DFT results

| crystal | symmetry | case | theory | remark | result | experimental value |
|---|---|---|---|---|---|---|
| PaSc3Ir3PtSb3Te | No. 160 | (01-12)-oriented surface | DFT-r2SCAN | may be polar | surface energy 1.21 J/m² | - |
| YMn2Co | No. 63 | - | DFT-r2SCAN | - | largest atomic moment 3.65 μB; magnetisation 0.00 T; size of the spin polarisation at Fermi level 0.00 %; lead of parallel spins over the best other order -116 meV per magnetic atom | - |
| Tl2Re3Cl18 | P1 | - | r2SCAN+rVV10 | - | density 4.49 g/cm³; energy above competing phases 22 meV/atom; cohesive energy 3.20 eV/atom | - |
| ZrOS | No. 62 | - | DFT-HSE06 | - | calculated band gap 2.74 eV | - |
| Hf3Ta2Ga2Si | No. 63 | - | DFT-r2SCAN | - | shear modulus 102 GPa; Young's modulus 253 GPa | - |
| NaNbO3 | No. 87 | - | DFT-r2SCAN | - | bulk modulus 40 GPa | NaNbO3 (Pbcm): bulk modulus 157.5 GPa (298 K) |
| GeIrO3 | No. 162 | - | DFT-r2SCAN | - | volume 13.3 Å³ per atom | - |
| Zn3CrN4 | No. 215 | - | DFT-r2SCAN | - | volume 11.2 Å³ per atom | - |
| Y2NiSnSe6 | No. 62 | - | DFT-r2SCAN | - | volume 23.6 Å³ per atom | - |
| BaSrCu2S3 | No. 11 | - | DFT-r2SCAN | - | density 4.78 g/cm³; energy above competing phases 72 meV/atom; cohesive energy 4.37 eV/atom | - |
| Eu3Dy2Si3 | I422 | - | DFT-r2SCAN | - | formation energy -0.66 eV per atom | - |
| Cr7Ge | No. 166 | - | DFT-r2SCAN | - | net magnetic moment 0.25 μB per atom | - |
| NaTh2AgSb2O2 | P-4m2 | - | DFT-r2SCAN | - | density 8.48 g/cm³; energy above competing phases 57 meV/atom; cohesive energy 5.28 eV/atom | - |
| Ca2MgS3 | C2/m | (131) surface | DFT-r2SCAN | - | surface energy 0.48 J/m² | - |
| CoRu2O4 | Fd-3m | - | r2SCAN+U | - | calculated band gap 0.00 eV | - |
| AlWO5 | No. 147 | - | r2SCAN+rVV10 | - | net magnetic moment 0.00 μB per atom | - |